Cd<sub>3</sub>HgSn<sub>4</sub>S<sub>4</sub> (space group Cm), ε_[001] = -1%, uniaxial
functional: DFT-HSE06
cell volume per atom: 25.7 Å^3/atom